DFT results

| crystal | symmetry | functional | result |
|---|---|---|---|
| B2 VTc | - | r²SCAN | partial DOS of V 3d states at EF per eV and V atom 0.34; partial DOS of Tc 4d states at EF per eV and Tc atom 0.17 |
| Sc₂Ni₃IrSi₄ | P4̄m2, no. 115 | r²SCAN | partial DOS of Sc 3d states at EF per eV and Sc atom 0.63; partial DOS of Ni 3d states at EF per eV and Ni atom 0.28; partial DOS of Ir 5d states at EF per eV and Ir atom 0.37; partial DOS of Si 3p states at EF per eV and Si atom 0.21 |
| brownmillerite-type Ca₂MnGaO₅ | Ima2, no. 46 | r2SCAN+U | partial DOS of Ca 3d states at EF per eV and Ca atom 0.002; partial DOS of Mn 3d states at EF per eV and Mn atom 0.26; partial DOS of Ga 4s states at EF per eV and Ga atom 0.001; partial DOS of Ga 4p states at EF per eV and Ga atom 0.004; partial DOS of O 2p states at EF per eV and O atom 0.053 |
| Ga₃Al₇ | C2/m, no. 12 | r²SCAN | partial DOS of Ga 4s states at EF per eV and Ga atom 0.12; partial DOS of Ga 4p states at EF per eV and Ga atom 0.23; partial DOS of Al 3p states at EF per eV and Al atom 0.22 |
| La2GaGe2 | C2/m | r²SCAN | partial DOS of La 5d states at EF per eV and La atom 0.32; partial DOS of La 4f states at EF per eV and La atom 0.058; partial DOS of Ga 4s states at EF per eV and Ga atom 0.026; partial DOS of Ga 4p states at EF per eV and Ga atom 0.11; partial DOS of Ge 4s states at EF per eV and Ge atom 0.012; partial DOS of Ge 4p states at EF per eV and Ge atom 0.14 |
| SrAgAl₃ | I4mm, no. 107 | r²SCAN | partial DOS of Sr 4d states at EF per eV and Sr atom 0.38; partial DOS of Ag 4d states at EF per eV and Ag atom 0.052; partial DOS of Al 3p states at EF per eV and Al atom 0.32 |
| Zr₂Nb₂Ru | I4/mmm, no. 139 | r²SCAN | partial DOS of Zr 4d states at EF per eV and Zr atom 0.75; partial DOS of Nb 4d states at EF per eV and Nb atom 1.03; partial DOS of Ru 4d states at EF per eV and Ru atom 0.41 |
| BaRh₂Si₂ | P2₁/c, no. 14 | r²SCAN | partial DOS of Ba 5d states at EF per eV and Ba atom 0.35; partial DOS of Rh 4d states at EF per eV and Rh atom 0.27; partial DOS of Si 3p states at EF per eV and Si atom 0.25 |
| Y₆Zn₅Sn | Immm, no. 71 | r²SCAN | partial DOS of Y 4d states at EF per eV and Y atom 1.30; partial DOS of Zn 3d states at EF per eV and Zn atom 0.021; partial DOS of Sn 5s states at EF per eV and Sn atom 0.023; partial DOS of Sn 5p states at EF per eV and Sn atom 0.13 |
| LaZn₂GaGe | Imm2, no. 44 | r²SCAN | partial DOS of Ge 4p states at EF per eV and Ge atom 0.19 |
| FeNi₅Al₆ | Cmmm, no. 65 | r²SCAN | partial DOS of Fe 3d states at EF per eV and Fe atom 0.62; partial DOS of Ni 3d states at EF per eV and Ni atom 0.38; partial DOS of Al 3p states at EF per eV and Al atom 0.20 |
| Hf₄Mo₂Ga₃C₃ | C2/c, no. 15 | r²SCAN | partial DOS of Hf 5d states at EF per eV and Hf atom 0.34; partial DOS of Mo 4d states at EF per eV and Mo atom 0.59; partial DOS of Ga 4s states at EF per eV and Ga atom 0.012; partial DOS of Ga 4p states at EF per eV and Ga atom 0.13; partial DOS of C 2p states at EF per eV and C atom 0.065 |
| SrMg₃Ir₂ | P6/mmm, no. 191 | r²SCAN | partial DOS of Sr 4d states at EF per eV and Sr atom 0.36; partial DOS of Ir 5d states at EF per eV and Ir atom 0.57 |
| LaCoGa₄ | Pmma, no. 51 | r²SCAN | partial DOS of La 5d states at EF per eV and La atom 0.30; partial DOS of La 4f states at EF per eV and La atom 0.065; partial DOS of Co 3d states at EF per eV and Co atom 0.45; partial DOS of Ga 4s states at EF per eV and Ga atom 0.055; partial DOS of Ga 4p states at EF per eV and Ga atom 0.090 |
| LaAgHg | P6̄m2, no. 187 | r²SCAN | partial DOS of La 5d states at EF per eV and La atom 0.80; partial DOS of La 4f states at EF per eV and La atom 0.12; partial DOS of Ag 4d states at EF per eV and Ag atom 0.031; partial DOS of Hg 5d states at EF per eV and Hg atom 0.014 |
| ZnP₃O₉ | Cc, no. 9 | r²SCAN | partial DOS of Zn 3d states at EF per eV and Zn atom 0.23; partial DOS of P 3p states at EF per eV and P atom 0.012; partial DOS of O 2p states at EF per eV and O atom 0.36 |